First-principles data

NiRu4Ir5 (P4/mmm) was studied in r²SCAN, where its worst-axis ρ_0λ equals 9.33 ×10⁻¹⁶ Ω m² and its transport spin polarization equals -1 %.
VCoAl (Cmcm) was studied in r²SCAN, where its worst-axis ρ_0λ equals 56.4 ×10⁻¹⁶ Ω m².
AgRh2Zr3 (P4/mmm) was studied in r²SCAN, where its worst-axis ρ_0λ equals 25.2 ×10⁻¹⁶ Ω m².
Nb3Ru2Au (P4/mmm) was studied in r²SCAN, where its worst-axis ρ_0λ equals 28.8 ×10⁻¹⁶ Ω m².
ordered SrGa0.75Al0.25 (Pmm2) was studied in r²SCAN, where its worst-axis ρ_0λ equals 50.2 ×10⁻¹⁶ Ω m².
Within r2SCAN+rVV10, AsSbSr (Cm) is found to have a worst-axis ρ_0λ of 175 ×10⁻¹⁶ Ω m².
La4MgZn2Ga (R-3m) was studied in r²SCAN, where its worst-axis ρ_0λ equals 20.5 ×10⁻¹⁶ Ω m².
Within r²SCAN, Al2BaMgSi (Imm2) is found to have a worst-axis ρ_0λ of 62.1 ×10⁻¹⁶ Ω m².
Pd3SiY4 (Pmm2) was studied in r²SCAN, where its worst-axis ρ_0λ equals 49.5 ×10⁻¹⁶ Ω m².
AuBa6PtRh2 (R3) was studied in r²SCAN, where its worst-axis ρ_0λ equals 41.5 ×10⁻¹⁶ Ω m².
Within r²SCAN, FePtRh2 (I-4m2) is found to have a worst-axis ρ_0λ of 9.98 ×10⁻¹⁶ Ω m² and a transport spin polarization of 5 %.
Fe7Ga (I4/mmm) was studied in r²SCAN, where its worst-axis ρ_0λ equals 15.8 ×10⁻¹⁶ Ω m² and its transport spin polarization equals 76 %.
AgNb3Pd (I4mm) was studied in r²SCAN, where its worst-axis ρ_0λ equals 25.2 ×10⁻¹⁶ Ω m².
O8SnTaV2 (Cmmm) was studied in r2SCAN+U, where its worst-axis ρ_0λ equals 237 ×10⁻¹⁶ Ω m² and its transport spin polarization equals 100 %.
Within r²SCAN, Pd2O3 (C2/m) is found to have a worst-axis ρ_0λ of 176 ×10⁻¹⁶ Ω m².
Pt3Si4Y2Zn (P-4m2) was studied in r²SCAN, where its worst-axis ρ_0λ equals 39.6 ×10⁻¹⁶ Ω m².